First-principles data

BeNaSb [P63/mmc]
functional: HSE06 + spin-orbit coupling
intrinsic a-axis thermopower at 600 K: 427 μV/K

hexagonal antiperovskite BiBa3N
functional: HSE06 + spin-orbit coupling
Seebeck coefficient S of the undoped material at 600 K: 235 μV/K
Seebeck coefficient S of the undoped material at 900 K: 143 μV/K

AgYSrTe2Se [Cmcm]
functional: HSE06 + spin-orbit coupling
Seebeck coefficient S of the undoped material at 600 K: 13 μV/K

Sb2TeSe2 [R3m]
functional: HSE06 + spin-orbit coupling
intrinsic a-axis thermopower at 900 K: -3 μV/K

NiTaB2 [Pnma]
functional: HSE06 + spin-orbit coupling
Seebeck coefficient S of the undoped material at 300 K: 4 μV/K

MoAl5 [P6322]
functional: r2SCAN + spin-orbit coupling
remark: The undoped crystal's own electrons and holes change the coefficient by 10 μV/K or more up to 10²¹ per cm³ at 300 K, up to 10²¹ at 600 K and up to 10²¹ at 900 K, and the second set's often at heavier doping and lower temperature too. Those values, of which some even have their sign reversed, hang on the overlap, and on giving electrons and holes the same relaxation time. HSE06 gives these bands no gap
Seebeck coefficient along c at zero doping and T = 300 K: -5 μV/K

Sn5TeS4 [C2/m]
functional: r2SCAN + spin-orbit coupling
remark: The undoped crystal's own electrons and holes change the coefficient by 10 μV/K or more up to 10¹⁹ per cm³ at 300 K, up to 10¹⁹ at 600 K and up to 10²⁰ at 900 K, and the second set's often at heavier doping and lower temperature too. Those values hang on the gap, and on giving electrons and holes the same relaxation time. r2SCAN can close a real gap. HSE06 gives these bands no gap
Seebeck coefficient S of the undoped material at 900 K: 6 μV/K

SnRhCuS4 [Imma]
functional: HSE06 + spin-orbit coupling
Seebeck coefficient S of the undoped material at 900 K: -584 μV/K

ZnSrBaP2 [Cmc21]
functional: r2SCAN + spin-orbit coupling
remark: The undoped crystal's own electrons and holes change the coefficient by 10 μV/K or more up to 10¹⁸ per cm³ at 900 K, and the second set's often at heavier doping and lower temperature too. Those values hang on the gap, and on giving electrons and holes the same relaxation time. r2SCAN usually makes a gap too narrow. HSE06 gives these bands a gap of 1.28 eV
Seebeck coefficient along c at zero doping and T = 900 K: -26 μV/K

CuAuTeSe3 [P21/m]
functional: r2SCAN + spin-orbit coupling
remark: The undoped crystal's own electrons and holes change the coefficient by 10 μV/K or more up to 10¹⁹ per cm³ at 300 K, up to 10²⁰ at 600 K and up to 10²⁰ at 900 K, and the second set's often at heavier doping and lower temperature too. Those values, of which some even have their sign reversed, hang on the gap, and on giving electrons and holes the same relaxation time. r2SCAN usually makes a gap too narrow. HSE06 gives these bands a gap of 0.37 eV
Seebeck coefficient S of the undoped material at 300 K: 1 μV/K

Al3Mo [C2/m]
functional: HSE06 + spin-orbit coupling
intrinsic thermopower along the third most conductive direction at 900 K: 63 μV/K

Bi3Sr2 [Pnna]
functional: r2SCAN + spin-orbit coupling
remark: The undoped crystal's own electrons and holes change the coefficient by 10 μV/K or more up to 10²¹ per cm³ at 300 K, up to 10²¹ at 600 K and up to 10²¹ at 900 K, and the second set's often at heavier doping and lower temperature too. Those values, of which some even have their sign reversed, hang on the overlap, and on giving electrons and holes the same relaxation time. r2SCAN can close a real gap. HSE06 gives these bands no gap
Seebeck coefficient along c at zero doping and T = 300 K: -7 μV/K

Be2Si2As3P [C2]
functional: r2SCAN + spin-orbit coupling
Seebeck coefficient S of the undoped material at 600 K: 10 μV/K

SrB2C2 [I4/mcm]
functional: HSE06 + spin-orbit coupling
Seebeck coefficient S of the undoped material at 600 K: 116 μV/K
Seebeck coefficient S of the undoped material at 900 K: 50 μV/K

Ge5Te4Se [I4/mmm]
functional: r2SCAN + spin-orbit coupling
remark: The undoped crystal's own electrons and holes change the coefficient by 10 μV/K or more up to 10¹⁸ per cm³ at 300 K, up to 10¹⁹ at 600 K and up to 10²⁰ at 900 K, and the second set's often at heavier doping and lower temperature too. Those values hang on the gap, and on giving electrons and holes the same relaxation time. r2SCAN usually makes a gap too narrow. HSE06 gives these bands a gap of 0.25 eV
Seebeck coefficient S of the undoped material at 900 K: 71 μV/K

RbYTe2 [P63/mmc]
functional: HSE06 + spin-orbit coupling
intrinsic a-axis thermopower at 900 K: 58 μV/K

Sb2Te2Se [R3m]
functional: r2SCAN + spin-orbit coupling
remark: The undoped crystal's own electrons and holes change the coefficient by 10 μV/K or more up to 10¹⁸ per cm³ at 300 K, up to 10¹⁹ at 600 K and up to 10²⁰ at 900 K, and the second set's often at heavier doping and lower temperature too. Those values hang on the gap, and on giving electrons and holes the same relaxation time. r2SCAN usually makes a gap too narrow. HSE06 gives these bands a gap of 0.28 eV
Seebeck coefficient S of the undoped material at 600 K: 28 μV/K

CuNa2As [Cmcm]
functional: HSE06 + spin-orbit coupling
intrinsic a-axis thermopower at 600 K: 81 μV/K

VAgBaS4 [P21/m]
functional: r2SCAN + spin-orbit coupling
remark: The undoped crystal's own electrons and holes change the coefficient by 10 μV/K or more up to 10¹⁸ per cm³ at 900 K, and the second set's often at heavier doping and lower temperature too. Those values hang on the gap, and on giving electrons and holes the same relaxation time. r2SCAN usually makes a gap too narrow. HSE06 gives these bands a gap of 1.83 eV
undoped Seebeck coefficient along the second-best conducting direction at 600 K: 167 μV/K

ZnGeAsP [R3m]
functional: HSE06 + spin-orbit coupling
intrinsic a-axis thermopower at 300 K: -37 μV/K
intrinsic a-axis thermopower at 600 K: -30 μV/K
intrinsic a-axis thermopower at 900 K: -49 μV/K
Seebeck coefficient along c at zero doping and T = 300 K: -67 μV/K
Seebeck coefficient along c at zero doping and T = 600 K: -69 μV/K
Seebeck coefficient along c at zero doping and T = 900 K: -116 μV/K

SnGeTe2 [Pnma]
functional: r2SCAN + spin-orbit coupling
remark: The undoped crystal's own electrons and holes change the coefficient by 10 μV/K or more up to 10¹⁸ per cm³ at 300 K, up to 10¹⁹ at 600 K and up to 10²⁰ at 900 K, and the second set's often at heavier doping and lower temperature too. Those values, of which some even have their sign reversed, hang on the gap, and on giving electrons and holes the same relaxation time. r2SCAN usually makes a gap too narrow. HSE06 gives these bands a gap of 0.47 eV
Seebeck coefficient S of the undoped material at 300 K: -122 μV/K
Seebeck coefficient S of the undoped material at 600 K: -101 μV/K
Seebeck coefficient S of the undoped material at 900 K: -105 μV/K

β-zirconium diiodide
functional: HSE06 + spin-orbit coupling
Seebeck coefficient S of the undoped material at 300 K: -23 μV/K
Seebeck coefficient S of the undoped material at 600 K: -58 μV/K

Ba3P4 [Fdd2]
functional: r2SCAN + spin-orbit coupling
remark: The undoped crystal's own electrons and holes change the coefficient by 10 μV/K or more up to 10¹⁸ per cm³ at 600 K and up to 10¹⁹ at 900 K, and the second set's often at heavier doping and lower temperature too. Those values, of which some even have their sign reversed, hang on the gap, and on giving electrons and holes the same relaxation time. r2SCAN usually makes a gap too narrow. HSE06 gives these bands a gap of 1.09 eV
Seebeck coefficient along c at zero doping and T = 300 K: 127 μV/K

skippenite (Bi2TeSe2)
functional: r2SCAN + spin-orbit coupling
remark: The undoped crystal's own electrons and holes change the coefficient by 10 μV/K or more up to 10¹⁹ per cm³ at 300 K, up to 10²⁰ at 600 K and up to 10²⁰ at 900 K, and the second set's often at heavier doping and lower temperature too. Those values, of which some even have their sign reversed, hang on the gap, and on giving electrons and holes the same relaxation time. r2SCAN usually makes a gap too narrow. HSE06 gives these bands a gap of 0.19 eV
intrinsic a-axis thermopower at 900 K: -42 μV/K